Calculated properties

crystal & space group & system & functional & remark & result \\
\hline
RuAl & Pm-3m & Cr on Ru's site at the antiphase boundary on (110), with a shift of 1/2[1-11], after sliding sideways from the ideal structure & PBEsol on r²SCAN geometries & not checked against measurements & segregation energy at the site closest to the fault plane (negative = bound) -0.083 eV; fault segregation energy on the r2SCAN ground-state site near the fault, not the most stable site in this method, negative means binding -0.035 eV \\
(010)-oriented β-Ga2O3 with a hydroxylated surface (terminal OH: 5.8 × 10¹⁴ cm⁻², bridging OH: 5.8 × 10¹⁴ cm⁻²) & - & C atom (in C9H21O3Ti; bonded to 3 H and C; one of 6 alike) of the adsorbed product of the step O-H* + Ti(OiPr)4 → O-Ti(OiPr)3* + iPrOH, surface coverage 0.73 nm⁻² & r²SCAN on r²SCAN+rVV10 geometries & the product may have lower forms & ground-state Bader charge of C -0.02 e; final-state Bader charge of C, including the core-hole charge -1.10 e; Bader electron gain ΔN of the adsorbate in response to core ionization (overestimates the transferred charge) 0.13; initial-state C 1s CLS range over like atoms (max − min) 0.62 eV \\
As vacancy near the interface of Al0.25Ga0.75As strained in-plane to the GaAs(001) lattice & - & 6.4 Å deep in GaAs, measured from interface 1, 4-fold coordinated by Ga & DFT-HSE06 & one site in one model; a metastable level; this method missed its lab check & energy of the +1/0 transition level relative to the valence-band edge of Al0.25Ga0.75As 0.89 eV; trap depth below the Al0.25Ga0.75As conduction band edge, +1/0 transition 0.68 eV; energy of the 0/-1 transition level relative to the valence-band edge of GaAs 0.60 eV; trap depth below the GaAs conduction band edge, 0/-1 transition 0.65 eV; energy of the 0/-1 transition level relative to the valence-band edge of Al0.25Ga0.75As 0.74 eV; trap depth below the Al0.25Ga0.75As conduction band edge, 0/-1 transition 0.83 eV \\
Ti dopant at the coincidence-site-lattice interface between Cu(111) and two stacked graphene sheets & - & one solute in every 0.66 nm², 12:13 surface cells coincident, 16.1° twist, graphene lattice strained by -1.5% and -1.5% & r²SCAN+rVV10 & not checked against measurements; an idealized interface, with no sites tried inside the graphene & solute free-surface segregation energy, Cu fracture surface vs bulk Cu substitutional site (negative if favourable) -0.02 eV \\
TaF5 adsorbed on bare monoclinic HfO2(-111) & - & coverage 0.76 per nm², intact & HSE06-D3//r²SCAN+rVV10 & not checked against measurements; counts from the monomer, though the vapour can be largely dimers; at best metastable, as a reacted form is lower in r2SCAN+rVV10 & adsorbate binding energy Eb (more negative = stronger binding) -3.58 eV \\
post-reaction complex of the ligand exchange Ir(CH3)F5 + Al(CH3)3 → Ir(CH3)2F4 + Al(CH3)2F in the gas phase & - & on the quartet potential energy surface & ωB97X-D3(BJ) & - & S − S(separated reactants) at 298 K and 1 bar -144.3 J/(mol K); r(F-Al) for the shorter additional inter-reactant bond 1.77 Å; Mayer bond order of the shorter additional F-Al bond between the two reactants 0.72; length of the longer additional bond between the reactants (F-Al) 1.89 Å; F-Al Mayer bond index for the longer of the additional bonds between the reactant fragments 0.51; Hirshfeld partial charge summed over the first reactant's atoms -0.42 e \\
AlP (F-43m) with Ge replacing 1.56% of the P atoms (3.8×10²⁰ cm⁻³) & - & regular array of uncharged dopant atoms, r2SCAN-optimized cell of the undoped host, site point group 3m, spin-orbit effects omitted & TASK on r²SCAN geometries & not checked against measurements; another form is close in energy, and other methods may prefer it; one dopant per cell can't show mixed charge states & number of free charge carriers in the host bands per impurity atom 0.00 \\
Cl transfer to the surface (Nb(CH3)3Cl2* → Nb(CH3)3Cl* + Cl*) on the Si-terminated NbSi2(10-12) slab with a preadsorbed H layer of 9.8 atoms nm⁻² & - & lateral cell area: 1.53 nm² & harmonic transition-state theory on r²SCAN+rVV10//rev-vdW-DF2 & the same calculation in rev-vdW-DF2 missed its lab check on clean surfaces' barriers; the saddle has no imaginary mode on a rigid slab; the surface itself rearranges; the layer rearranges into a higher form than its reference, and a lower one may exist; may be too fast, as any rise to the separated fragments isn't counted & log10 of the probability of reaction per impinging gas molecule at 300 °C, provided the layer does not block it -6.2 \\
Pca2_1 Hf0.5Zr0.5O2(001) ferroelectric capacitor with RuAl(110) top and bottom electrodes in short circuit & - & 8 ML (cation planes), ordered, CsCl-type RuAl strained in-plane to the film, sharp interfaces, single domain, cubic-fluorite reference for P, 1/2 extra N per terminal cation at the top interface, P toward the top interface & PBEsol on r²SCAN+rVV10 geometries & not checked against measurements & Ez in the film (+z along the out-of-plane polarization) -0.9 MV/cm \\
amorphous ternary oxide containing indium and gallium in a mole ratio of 2 to 1 & - & Ga atom (bonded to 4 O; 3.99 Å from the defect) at an O vacancy (charge 0; the missing O was bonded to 1 In and 2 Ga; nearest metals Ga at 1.5 Å, In at 2.1 Å, Ga at 2.1 Å, In at 3.0 Å and In at 3.5 Å) & DFT-r2SCAN & such values missed their lab check; a learned potential made the glass & C_Q(⁷¹Ga) 23.0 MHz; EFG asymmetry parameter η 0.89 \\
Ni2Al3 & P-3m1 & substitutional Ge on the Al site (GeAl), lowest-energy inequivalent site, rich limits bounded by the elemental phases or spontaneous vacancy formation, competing compounds not considered & DFT-r2SCAN & not checked against measurements & dissolution energy of Ge from bulk Ge (Ni-rich) -0.59 eV; dissolution energy of Ge from bulk Ge (Al-rich) 0.48 eV \\
a-In–Ga–Zn–O with cation ratio In:Ga:Zn = 1:3:6 & - & O atom (neighbours Zn at 1.96 Å (which has 3 O), Zn at 2.05 Å (4 O), In at 2.19 Å (5 O), In at 2.26 Å (5 O); 2.94 Å from the defect) at an O vacancy holding one H (charge 0; as H on metal; the missing O was bonded to 1 Ga and 3 Zn; nearest metals Zn at 1.5 Å, Zn at 1.9 Å, Zn at 2.3 Å, Ga at 2.5 Å and In at 3.6 Å) & DFT-r2SCAN & a learned potential made the glass; it may ionize in a larger cell; this form is never the stable one in HSE06 & s-projected atomic spin population (PAW sphere) 0.005 electrons; np↑ − np↓ within the atomic PAW sphere 0.039 electrons \\
fluorinated (-111)-oriented slab of monoclinic ZrO2 with 18.0 × 10¹⁴ fluorine atoms per cm² & - & top Zr atom (originally bonded to 6 F; already out on the surface, 6.4 Å from its lattice site) carrying 3 dmae (the surface has 3 F fewer; dmae = 2-dimethylaminoethoxide), reconstructed surface, 1.33 nm² cell & r²SCAN+rVV10 & crowded by its periodic images; includes a rearrangement of the surface; the surface has many rebuilt forms, and lower ones may exist; the surface is metastable, as it has a lower form & Bader charge q of the zirconium atom 2.67 e; total ligand charge from Bader analysis -1.65 e; Δz(Zr), outward positive -0.69 Å; shortest surface bond of the Zr atom 2.10 Å; number of remaining Zr–surface bonds 3 \\
the transition state of the gas-phase ligand exchange Ti(CH3)Cl3 + BCl3 → TiCl4 + BCl2CH3 & - & singlet path & ωB97X-D3(BJ) & - & d(Ti–C) of the breaking bond 2.14 Å; MBO(Ti–C) for the breaking bond 0.98; d(B–Cl) of the breaking bond 1.77 Å; MBO(B–Cl) for the breaking bond 1.20; d(Ti–Cl) of the forming bond 2.80 Å; Mayer bond order (MBO) of the Ti–Cl bond being formed 0.25 \\
bixbyite In2O3 & - & substitutional Pd on the In site (PdIn), In site, CN = 6 (O), d_avg = 2.18 Å, M = 0 μB (q = +1), 1 μB (q = 0) & DFT-r2SCAN & one charge would lose its carrier to a band; such barriers missed their lab check, and real ones can be far lower & classical e⁻ capture barrier (CCD curve crossing, q_initial = +1) 0.31 eV \\
amorphous In-Ga-Zn oxide (In:Ga:Zn = 2:1:3) & - & O atom (of a hydroxyl; neighbours In at 2.16 Å (which has 6 O), In at 2.20 Å (6 O), In at 2.36 Å (6 O); H at 0.975 Å; 0.98 Å from the defect) at interstitial H (charge +1; as a hydroxyl; nearest metals In at 2.5 Å, Zn at 2.6 Å, In at 2.6 Å, Zn at 2.7 Å and Zn at 2.8 Å), 1 eV broadening, energy scale calibrated to ZnO's measured peak & r²SCAN with a full core hole & not checked against measurements; a learned potential made the glass & O K-edge XAS peak cross-section (1st of 3 peaks) 1.22 Mb; O K-edge XAS intensity at the top of peak 2 of 3 (as a cross section) 0.89 Mb; σ_abs at the 3rd of 3 O K-edge peaks 0.87 Mb \\